According to LC-ωPBE-D3(BJ)/SMD//B3LYP-D4, the aqueous oxidation of the Si-Si bond of SiH-Si at a corner of a ten-atom cage cut from silicon and capped with H, as on a (111) face (a cluster model of silicon) by peracetic acid (3 extra explicit waters, c(etchant) = 1 mol/L, oxidation in one step) (remark: this method missed its lab check; the change with temperature is unreliable) has a log10 of the Eyring rate per bond in s⁻¹ (80 °C, 1 mol/L of etchant) of -9.7.

At the PBE0-D3(BJ)/SMD//B3LYP-D4 level, the aqueous cleavage of the Si-Si bond of SiH2-SiH2 in the ring SiH2(SiH2)3 (a cluster model of amorphous silicon) by water (model with 3 extra explicit waters, reacting directly in pure water without forming an adduct) (remark: this method missed its lab check; the change with temperature is unreliable) shows a log10 of the Eyring rate per bond in s⁻¹ (80 °C, in pure water) of -2.2 and a log10 of the Eyring rate per bond in s⁻¹ (160 °C, in pure water) of -0.7.

According to DLPNO-CCSD(T)/CBS//B3LYP-D4 plus ωB97M-V/SMD solvation, the aqueous cleavage of the Si-C bond of Si(OH)3-CH3 (a cluster model of a low-k organosilicate) by HF (3 further explicit waters, etchant at 1 mol/L, associative path) (remark: this method missed its lab check; the change with temperature is unreliable) has a log10 of the Eyring rate per bond in s⁻¹ (80 °C, 1 mol/L of etchant) of -13.8.

At the LC-ωPBE-D3(BJ)/SMD//B3LYP-D4 level, H₂SO₄-mediated Si–O bond scission in the SiO₂ model cluster Si(OSiH₃)(OH)₂-OSiH₃ in water (associative route in 1 M pre-associated etchant with 3 extra explicit solvent waters) (remark: this method missed its lab check; the change with temperature is unreliable) shows a log10 of the Eyring rate per bond in s⁻¹ (80 °C, 1 mol/L of preassociated etchant) of 0.5 and a log10 of the Eyring rate per bond in s⁻¹ (160 °C, 1 mol/L of preassociated etchant) of 0.8.

At the PBE0-D3(BJ)/SMD//B3LYP-D4 level, the aqueous cleavage of the Ge-O bond of GeH2(GeH3)-OH (a cluster model of germanium) by H2O2 (keeping its O-O bond) (3 additional explicit H₂O, etchant at 1 mol L⁻¹, associative reaction path) (remark: this method missed its lab check; the change with temperature is unreliable) shows a log10 of the Eyring rate per bond in s⁻¹ (80 °C, 1 mol/L of etchant) of -2.3.

At the r2SCAN-D4/SMD//B3LYP-D4 level, aqueous Si–O hydrolysis (cluster: Si(OH)₃-OSiH₃, model for: SiO₂, reagent: H2O, assisting species: HF) (3 additional explicit H₂O, etchant at 1 mol L⁻¹, associative reaction path) (remark: this method missed its lab check; the change with temperature is unreliable) shows a log10 of the Eyring rate per bond in s⁻¹ (80 °C, 1 mol/L of etchant) of -0.1.

At the LC-ωPBE-D3(BJ)/SMD//B3LYP-D4 level, the oxidation in water of the germanium–hydrogen bond of Ge(GeH₃)F₂-H, a cluster representing germanium, by H₂O₂ (microsolvated by 3 additional H2O, c(etchant) = 1 mol/L, oxidation in multiple steps) (remark: this method missed its lab check; the change with temperature is unreliable; ωB97M-V's barriers for Ge and SiGe are far above those from measured etch rates) shows a log10 of the Eyring rate per bond in s⁻¹ (80 °C, 1 mol/L of etchant) of -11.7.

At the r2SCAN-D4/SMD//B3LYP-D4 level, the wet-etch step in which aqueous OH⁻ breaks the Ge-Si bond of Ge(OSiH₃)(SiH₃)₂-SiH₃ (cluster model for SiGe with native oxide on top) (3 additional explicit H₂O, etchant at 1 mol L⁻¹, associative reaction path) (remark: this method missed its lab check; the change with temperature is unreliable; rough, as its top isn't a saddle; ωB97M-V's barriers for Ge and SiGe are far above those from measured etch rates) shows a log10 of the Eyring rate per bond in s⁻¹ (80 °C, 1 mol/L of etchant) of -4.3.

According to LC-ωPBE-D3(BJ)/SMD//B3LYP-D4, the Si-N bond-breaking reaction in wet etching of silicon nitride by aqueous H₃PO₄ plus H₃O⁺ (cluster model Si(OH)₃-N(SiH₃)₂) (associative route in 1 M pre-associated etchant with 3 extra explicit solvent waters) (remark: this method missed its lab check; the change with temperature is unreliable; ωB97M-V's Si-N barriers are far below those from measured etch rates) has a log10 of the Eyring rate per bond in s⁻¹ (80 °C, 1 mol/L of preassociated etchant) of 3.4 and a log10 of the Eyring rate per bond in s⁻¹ (160 °C, 1 mol/L of preassociated etchant) of 3.3.

According to ωB97M-V/C-PCM//B3LYP-D4, the aqueous-phase H₂O₂ oxidation of the Si-Si bond in SiF₂-Si on a silicon (100) surface modeled by an edge of a ten-atom silicon cage with H termination (microsolvated by 3 additional H2O, c(etchant) = 1 mol/L, oxidation in multiple steps) (remark: this method missed its lab check; the change with temperature is unreliable) has a log10 of the Eyring rate per bond in s⁻¹ (80 °C, 1 mol/L of etchant) of 1.2.

At the LC-ωPBE-D3(BJ)/SMD//B3LYP-D4 level, the aqueous cleavage of the Si-Si bond of SiH(OSiH3)(SiH3)-SiH3 (a cluster model of silicon's native oxide) by HF (3 additional explicit H₂O, etchant at 1 mol L⁻¹, associative reaction path) (remark: this method missed its lab check; the change with temperature is unreliable) shows a log10 of the Eyring rate per bond in s⁻¹ (80 °C, 1 mol/L of etchant) of -3.4.

According to LC-ωPBE-D3(BJ)/SMD//B3LYP-D4, the aqueous cleavage of the Hf-O bond of Hf(OH)3-OZr(OH)3 (a cluster model of doped or mixed HfO2) by HCl (extra explicit H2O: 3, etchant: 1 mol/L, preassociated, pathway: metal binds incoming ligand first) (remark: this method missed its lab check; the change with temperature is unreliable; the metal has fewer neighbors than in many solids, so may react far more easily than its film; the metal may hold too few waters; ωB97M-V's barriers on metals are below measured ones; forms with a further bridge, which can be much lower, were left out) has a log10 of the Eyring rate per bond in s⁻¹ (80 °C, 1 mol/L of preassociated etchant) of 1.1.

At the PBE0-D3(BJ)/SMD//B3LYP-D4 level, neutral Ge–Sn bond hydrolysis in GeH₃–SnH₃ (GeSn cluster model) in water (model with 3 extra explicit waters, reacting directly in pure water without forming an adduct) (remark: this method missed its lab check; the change with temperature is unreliable) shows a log10 of the Eyring rate per bond in s⁻¹ (80 °C, in pure water) of -8.2 and a log10 of the Eyring rate per bond in s⁻¹ (160 °C, in pure water) of -5.5.

At the LC-ωPBE-D3(BJ)/SMD//B3LYP-D4 level, the oxidation of the Ge–Si bond in the SiGe cluster model GeH₂(SiH₃)-SiH₃ by HO₂⁻ in water (multi-step oxidation in 1 M etchant, no added explicit water molecules) (remark: this method missed its lab check; the change with temperature is unreliable; with so few waters the separated reactants lie too high, so the etchant seems too reactive; ωB97M-V's barriers for Ge and SiGe are far above those from measured etch rates) shows a log10 of the Eyring rate per bond in s⁻¹ (80 °C, 1 mol/L of etchant) of 6.3.

At the r2SCAN-D4/SMD//B3LYP-D4 level, H₃O⁺-mediated Sn–O bond hydrolysis in Sn(OH)₂F–OSn(OH)₃ (SnO₂ cluster model) in aqueous solution (3 additional explicit water molecules, 1 M etchant, hydrolysis) (remark: this method missed its lab check; the change with temperature is unreliable; the metal has fewer neighbors than in many solids, so may react far more easily than its film; the metal may hold too few waters; ωB97M-V's barriers on metals are below measured ones; forms with a further bridge, which can be much lower, were left out) shows a log10 of the Eyring rate per bond in s⁻¹ (80 °C, 1 mol/L of etchant) of 6.2 and a log10 of the Eyring rate per bond in s⁻¹ (160 °C, 1 mol/L of etchant) of 7.4.

According to ωB97M-V/C-PCM//B3LYP-D4, the aqueous cleavage of the Si-N bond of SiH2(NH2)-NHSiH3 (a cluster model of hydrogen-rich nitride or polysilazane) by F⁻ (3 additional explicit H₂O, etchant at 1 mol L⁻¹, associative reaction path) (remark: this method missed its lab check; the change with temperature is unreliable; ωB97M-V's Si-N barriers are far below those from measured etch rates) has a log10 of the Eyring rate per bond in s⁻¹ (80 °C, 1 mol/L of etchant) of 1.3.

At the ωB97M-V/C-PCM//B3LYP-D4 level, the aqueous cleavage of the Si-N bond of Si(OH)3-NHSiH3 (a cluster model of silicon nitride) by water (helped by acetic acid) (3 further explicit waters, etchant at 1 mol/L, associative path) (remark: this method missed its lab check; the change with temperature is unreliable; ωB97M-V's Si-N barriers are far below those from measured etch rates) shows a log10 of the Eyring rate per bond in s⁻¹ (80 °C, 1 mol/L of etchant) of 3.6.

At the r2SCAN-D4/SMD//B3LYP-D4 level, neutral Si–Ge bond hydrolysis in SiH₂(OH)–Ge(SiH₃)₃ (SiGe cluster model) in water (associative route in pure H₂O, 3 explicit waters in addition to the reactants) (remark: this method missed its lab check; the change with temperature is unreliable; ωB97M-V's barriers for Ge and SiGe are far above those from measured etch rates) shows a log10 of the Eyring rate per bond in s⁻¹ (80 °C, in pure water) of 4.3 and a log10 of the Eyring rate per bond in s⁻¹ (160 °C, in pure water) of 4.5.

According to PBE0-D3(BJ)/SMD//B3LYP-D4, the splitting of the silicon model compound Si(OH)₃-SiH₃ at the Si-Si bond by the HF₂⁻ anion in water (4 additional explicit H₂O, etchant at 1 mol L⁻¹, associative reaction path) (remark: this method missed its lab check; the change with temperature is unreliable) has a log10 of the Eyring rate per bond in s⁻¹ (80 °C, 1 mol/L of etchant) of 3.9.

At the ωB97M-V/C-PCM//B3LYP-D4 level, Si–N bond cleavage in Si(NH₂)₃-N(CH₃)SiH₃ (a cluster model of SiCN) by F⁻ in aqueous solution (3 additional explicit H₂O, etchant at 1 mol L⁻¹, associative reaction path) (remark: this method missed its lab check; the change with temperature is unreliable; ωB97M-V's Si-N barriers are far below those from measured etch rates) shows a log10 of the Eyring rate per bond in s⁻¹ (80 °C, 1 mol/L of etchant) of -1.6.

According to ωB97M-V/C-PCM//B3LYP-D4, the splitting of the silicon–hydrogen bond of Si(OSiH₃)₃–H (a cluster mimicking the native oxide film on silicon) by NH₂O⁻ in water (3 additional explicit H₂O, etchant at 1 mol L⁻¹, associative reaction path) (remark: this method missed its lab check; the change with temperature is unreliable) has a log10 of the Eyring rate per bond in s⁻¹ (80 °C, 1 mol/L of etchant) of 4.3.

According to r2SCAN-D4/SMD//B3LYP-D4, the aqueous cleavage of the Ge-O bond of GeF3-OSiH3 (a cluster model of SiGe's oxide) by H2O2 (keeping its O-O bond) (3 additional explicit H₂O, etchant at 1 mol L⁻¹, associative reaction path) (remark: this method missed its lab check; the change with temperature is unreliable) has a log10 of the Eyring rate per bond in s⁻¹ (80 °C, 1 mol/L of etchant) of 6.1.

At the PBE0-D3(BJ)/SMD//B3LYP-D4 level, nucleophilic cleavage of the Si–Cl bond in Si(SiH₃)₃–Cl (a cluster model for Si following a halogen etch) by the F⁻ anion in aqueous media (4 additional explicit H₂O, etchant at 1 mol L⁻¹, associative reaction path) (remark: this method missed its lab check; the change with temperature is unreliable; rough, as its top isn't a saddle) shows a log10 of the Eyring rate per bond in s⁻¹ (80 °C, 1 mol/L of etchant) of 6.6.

According to LC-ωPBE-D3(BJ)/SMD//B3LYP-D4, the aqueous oxidation of the Si-Ge bond of Si(OSiH3)2(GeH3)-GeH3 (a cluster model of SiGe under its native oxide) by HO2⁻ (3 further explicit waters, etchant at 1 mol/L, multistep oxidation) (remark: this method missed its lab check; the change with temperature is unreliable; rough, as its top isn't a saddle; ωB97M-V's barriers for Ge and SiGe are far above those from measured etch rates) has a log10 of the Eyring rate per bond in s⁻¹ (80 °C, 1 mol/L of etchant) of 6.0.

According to PBE0-D3(BJ)/SMD//B3LYP-D4, Sn–O bond cleavage in Sn(OH)₃-OSn(OH)₃ (a cluster model of SnO₂) by F⁻ in aqueous solution (4 additional explicit water molecules, 1 M etchant, pathway in which the metal first binds the incoming group) (remark: this method missed its lab check; the change with temperature is unreliable; the metal has fewer neighbors than in many solids, so may react far more easily than its film; the metal may hold too few waters; ωB97M-V's barriers on metals are below measured ones; forms with a further bridge, which can be much lower, were left out) has a log10 of the Eyring rate per bond in s⁻¹ (80 °C, 1 mol/L of etchant) of 5.6.

According to LC-ωPBE-D3(BJ)/SMD//B3LYP-D4, the attack of OH⁻, accompanied by N(CH₃)₄⁺, that cleaves the Si–O bond of Si(OSiH₃)F₂-OSiH₃ (a molecular model of SiO₂) in water (associative route in 1 M pre-associated etchant with 3 extra explicit solvent waters) (remark: this method missed its lab check; the change with temperature is unreliable) has a log10 of the Eyring rate per bond in s⁻¹ (80 °C, 1 mol/L of preassociated etchant) of 2.8.

According to PBE0-D3(BJ)/SMD//B3LYP-D4, the oxidation of the Ga–P bond in the GaP cluster model GaCl₂(H₂O)-PH₂ by H₂O₂ in aqueous solution (microsolvated by 3 additional H2O, c(etchant) = 1 mol/L, oxidation in multiple steps) (remark: this method missed its lab check; the change with temperature is unreliable; B3LYP-D4 and ωB97M-V disagree, so the saddle may be misplaced; the metal has fewer neighbors than in many solids, so may react far more easily than its film; the metal may hold too few waters; ωB97M-V's barriers on metals are below measured ones) has a log10 of the Eyring rate per bond in s⁻¹ (80 °C, 1 mol/L of etchant) of -0.6.

At the PBE0-D3(BJ)/SMD//B3LYP-D4 level, the aqueous cleavage of the Ga-N bond of [Ga(OH)3-NH2]⁻ (a cluster model of GaN in an alkali) by HCl (3 further explicit waters, etchant at 1 mol/L, its parts already together, a path on which the metal first binds the new group) (remark: this method missed its lab check; the change with temperature is unreliable; the metal has fewer neighbors than in many solids, so may react far more easily than its film; the metal may hold too few waters; ωB97M-V's barriers on metals are below measured ones) shows a log10 of the Eyring rate per bond in s⁻¹ (80 °C, 1 mol/L of preassociated etchant) of 7.4.

At the ωB97M-V/C-PCM//B3LYP-D4 level, Ge-H scission by OH⁻ (aq., GeH(SiH₃)F-H cluster for SiGe) (3 additional explicit H₂O, etchant at 1 mol L⁻¹, associative reaction path) (remark: this method missed its lab check; the change with temperature is unreliable; ωB97M-V's barriers for Ge and SiGe are far above those from measured etch rates) shows a log10 of the Eyring rate per bond in s⁻¹ (80 °C, 1 mol/L of etchant) of -2.6.

At the ωB97M-V/C-PCM//B3LYP-D4 level, the aqueous cleavage of the Zn-O bond of Zn(OH)(H2O)2-OZn(OH)(H2O)2 (a cluster model of an oxide of In, Ga, Zn or Sn, such as IGZO or ITO) by water (3 further explicit waters, in pure water, hydrolysis) (remark: this method missed its lab check; the change with temperature is unreliable; the metal has fewer neighbors than in many solids, so may react far more easily than its film; the metal may hold too few waters; ωB97M-V's barriers on metals are below measured ones; forms with a further bridge, which can be much lower, were left out) shows a log10 of the Eyring rate per bond in s⁻¹ (80 °C, in pure water) of 7.7 and a log10 of the Eyring rate per bond in s⁻¹ (160 °C, in pure water) of 7.7.

According to LC-ωPBE-D3(BJ)/SMD//B3LYP-D4, aqueous Si–O hydrolysis (cluster: Si(OH)F₂-OSiH₃, model for: SiO₂, reagent: H2O, assisting species: H₃PO₄) (3 additional explicit H₂O, etchant at 1 mol L⁻¹, associative reaction path) (remark: this method missed its lab check; the change with temperature is unreliable) has a log10 of the Eyring rate per bond in s⁻¹ (80 °C, 1 mol/L of etchant) of 2.3 and a log10 of the Eyring rate per bond in s⁻¹ (160 °C, 1 mol/L of etchant) of 2.2.

According to r2SCAN-D4/SMD//B3LYP-D4, the aqueous cleavage of the Si-Si bond of SiH3-SiH3 (a cluster model of silicon) by HF with H3O⁺ (3 extra explicit H2O, [preassociated etchant] = 1 M, direct route, no adduct) (remark: this method missed its lab check; the change with temperature is unreliable) has a log10 of the Eyring rate per bond in s⁻¹ (80 °C, 1 mol/L of preassociated etchant) of -8.2.